When RbGeO<sub>6</sub>I (space group P312) is calculated with DFT (r2SCAN), the cell length a is 5.035 Å, the cell length c is 6.430 Å, the theoretical density is 4.482 g/cm3 and the average nearest-neighbour interatomic distance is 2.004 Å. When the sodium barium arsenide Na<sub>4</sub>BaAs<sub>2</sub> (space group R-3m) is calculated with WC, the computed energy gap is 0.55 eV. We ran DFT (r2SCAN) on the yttrium scandium gold oxide Y<sub>2</sub>ScAu<sub>3</sub>O<sub>6</sub> (space group C2/m) and found that its static relative permittivity is 12.2. When the cobalt rhodium fluoride CoRhF<sub>6</sub> (space group R-3) is calculated with hybrid DFT (HSE06) (remark: doubtful), the computed energy gap is 1.23 eV. When dilithium oxide (space group Fm-3m) (+2.4% biaxial strain parallel to (110)) is calculated with DFT-LDA, the computed direct gap E<sub>g</sub>,dir is 5.215 eV. We ran DFT (PBEsol) on Lu<sub>2</sub>S<sub>2</sub>Se (space group Immm) (remark: without LO-TO splitting) and found that its maximum zone-center phonon frequency (no LO-TO splitting) is 318 cm-1. We ran hybrid DFT (HSE06) on the Sr-Ni-Zn-Al compound SrNiZnAl<sub>2</sub> (space group I4mm) and found that its lowest optical-branch frequency at the BZ center (negative for an imaginary mode) is 112.0 cm-1. When the Ta-Mo compound Ta<sub>5</sub>Mo<sub>2</sub> (space group R-3m) is calculated with GAM, the atomic volume is 17.5 Å³ per atom.